Computed values

compound, case, theory, "r(Cl–Si) for the newly formed bond, product [Å]"
α-cristobalite SiO2(101) with an F coverage of 4.9 nm⁻², "ligand transfer F* + HfCl4 → Cl* + HfFCl3, which hands Cl to a top Si atom (originally bonded to 3 O and 1 F), cell area 1.63 nm²", r²SCAN+rVV10, 2.01